When an I dopant on a Cl site (site 1 of 2) in Cs4AuHCl2 in P2/m (substitution level 1/8) is calculated with optB86b-vdW (remark: doubtful: it includes the strain energy of another functional's geometry), the substitution energy is 0.6 eV.
We ran r2SCAN meta-GGA on a (1 1 0)-oriented surface of Cs2TaBr6 in Fm-3m (thickness t = 11.3 Å) and found that its calculated VBM–CBM gap is 0.0 eV.
We ran MACE-MPA-0 (machine-learned potential) on a (1 0 1)-oriented surface of RhPt4Al5 in P4/m (thickness t = 11.3 Å) and found that its E_surf is 1.5 J/m^2.
When the (11-20) surface of CsZnAs in P-6m2 (6.3 Å film) is calculated with r²SCAN+SOC, the ionisation energy is 3.5 eV.
When a Mg dopant on an In site (site 3 of 7) in In7AlP2Sb6 in Pm (substitution level 1/14) is calculated with HSE06 hybrid DFT (remark: doubtful: it includes the strain energy of another functional's geometry), the substitution energy is 0.1 eV.
When Rb3TiCl6 in R-3 is calculated with r2SCAN meta-GGA (remark: doubtful), the electron effective mass m* is 5.55 m_0.
When a Mo dopant on a Ta site in TaS2 in R-3m (substitution level 1/8) is calculated with HISS, the density of states N(E) averaged over approximately EF ± 0.4 eV is 0.390 states/eV per atom.
We ran GGA-PBEsol on a (1 0 0)-oriented surface of Pb2CdSeTe2 in C2/m (thickness t = 13.0 Å) and found that its CBM depth below vacuum is 3.9 eV.
We ran PET-OMat-S (machine-learned potential) on a neutral Ti antisite on the Nb site in TiNbMo6 in Amm2 (32-atom cell, μi = μi(pure element)) and found that its formation enthalpy is -0.1 eV.
We ran mBEEF on a Te dopant on a P site in B8 AlP (substitution level 1/18) (remark: doubtful: it includes the strain energy of another functional's geometry) and found that its substitution energy is 0.5 eV.
When a (10-10)-oriented surface of NiAl5 in P-3m1 (thickness t = 7.3 Å) is calculated with GGA-PBEsol, the density of states N(E) averaged over approximately EF ± 0.2 eV is 0.484 states/eV per atom.
We ran r2SCAN meta-GGA on a Cu dopant on a Pd site (site 1 of 3) in La2Pd4Ga3Al in C222 (substitution level 1/12) and found that its substitution energy is 1.0 eV.
When EuHgPb in P63mc is calculated with r2SCAN meta-GGA, the largest atomic spin magnetic moment is 6.560 μB.
When a (1 1 0)-oriented surface of Nb2CrMn in Fm-3m (thickness t = 4.3 Å) is calculated with PBEsol+DMFT, the maximum PM-phase persistent d-shell moment is 1.582 μB, the highest instantaneous on-site magnetic moment of the d electrons is 2.564 μB and the quasiparticle mass enhancement is 2.356.
We ran r2SCAN meta-GGA on Hg substituting for Cd in Sr2CdO3 in Imm2 (1 in 5) (remark: doubtful: it includes the strain energy of another functional's geometry) and found that its substitution energy is 1.4 eV.
When Zr4V8W4C7N in Fmm2 is calculated with r²SCAN+SOC (remark: doubtful: it includes the strain energy of another functional's geometry), the formation energy from the elements is -0.4 eV per atom.
We ran DFT-LDA on a N dopant on an O site in RbAgO2 in Pmmm (substitution level 1/16) (remark: doubtful: it includes the strain energy of another functional's geometry) and found that its substitution energy is 3.6 eV.
We ran r2SCAN meta-GGA on a (1 0 0)-oriented surface of Hf2NiZnN in P4/nmm (thickness t = 11.9 Å) and found that its mean NN distance is 2.311 angstrom, its separation of the film's two opposite outermost atomic planes is 11.09 angstrom and its min. internuclear distance is 2.047 angstrom.
We ran r2SCAN meta-GGA on a neutral vacant O site in CaLa2SnO in P4/mmm (30-atom supercell) and found that its average outward breathing displacement of the defect's nearest neighbours is 0.009 angstrom and its maximum atomic displacement in the host lattice is 0.152 angstrom.
When Mg4Au3As in R-3m is calculated with PET-MAD-S 1.6 (machine-learned potential), the atomic volume is 18 Å^3/atom.
We ran r2SCAN meta-GGA on a neutral In antisite on the Ni site in NiAgIn4 in P4/mmm (24-atom cell, μi = μi(pure element)) (remark: doubtful: the cell, or its vacuum, may be too small for this result) and found that its formation enthalpy is 1.0 eV.
When Mn3Rh2Pt in P-3m1 is calculated with PET-OMat-S (machine-learned potential), the atomic volume is 14 Å^3/atom.
When RbO2Cl in Cmcm is calculated with MACE-MPA-0 (machine-learned potential), the atomic volume is 21 Å^3/atom.
When a (1 0 0)-oriented surface of LaTl5Te4 in C2/m (thickness t = 9.9 Å) is calculated with HSE06 hybrid DFT, the calculated VBM–CBM gap is 1.9 eV.
We ran mBEEF on a 2D form of SnSSe in C2/c (3 monolayers) and found that its ionisation energy is 6.8 eV.
We ran r2SCAN meta-GGA on Zr2Ge in I4/mmm and found that its atomic volume is 20 Å^3/atom.
We ran HISS on Cd5SSe2Te2 in Cm and found that its calculated Eg (direct) is 1.652 eV and its reciprocal of the direction-averaged inverse hole effective mass is 0.303 m_0.
When a Cd dopant on an Au site (9-fold site) in SrAu4Zn6 in P-6m2 (25% Cd-doped) is calculated with WC, the density of states N(E) averaged over approximately EF ± 0.4 eV is 0.360 states/eV per atom.
When In substituting for Hg (site 2 of 2) in MgCd3Hg2Te6 in C2 (1 in 6) is calculated with PET-MAD-S 1.6 (machine-learned potential), the substitution energy is -0.5 eV.
When a Sb dopant on a Ge site in Ni5Ge3 in P63/mcm (substitution level 1/12) is calculated with HSE06 hybrid DFT, the substitution energy is 0.8 eV.
When GeS2 in Pc is calculated with GGA-PBEsol, the lattice parameter a is 6.797 angstrom, the lattice parameter b is 22.56 angstrom, the unit-cell edge length c is 6.797 angstrom and the ∠(a, c) of the conventional cell is 107.7 deg.
We ran MS1 on Ti4V3C2N5 in P-1 and found that its density of states N(E) averaged over approximately EF ± 0.4 eV is 0.453 states/eV per atom.